DFT results

HISS run on SrZrPd2 (P4/mmm), (110) surface, 4.8 Å film finished: WF = 2.9 eV
HSE06 run on Sc₂Au₄ZnGa (11-20) surface (R-3m, rhombohedral), 9.2 Å thick finished: WF = 4.2 eV
GGA-PBEsol run on YAlC (110) surface (Cmcm, orthorhombic), 16.2 Å thick finished: WF = 3.3 eV
HSE06 run on Mn₂Al (110) surface (I4/mmm, tetragonal), 9.7 Å thick finished: WF = 4.8 eV
HISS run on IrZn₂Ge (0001) surface (P6₃/mmc, hexagonal), 4.1 Å thick (remark: doubtful) finished: WF = 3.5 eV
r2SCAN+SOC run on In₄SnTe₅ (001) surface (I4/mmm, tetragonal), 15.5 Å thick (remark: doubtful) finished: WF = 4.5 eV
GGA-PBEsol run on TiV₂ (110) surface (I4/mmm, tetragonal), 8.6 Å thick finished: WF = 4.7 eV
r²SCAN run on LaRhCuZn (11-20) surface (R3m, rhombohedral), 8.5 Å thick finished: WF = 3.5 eV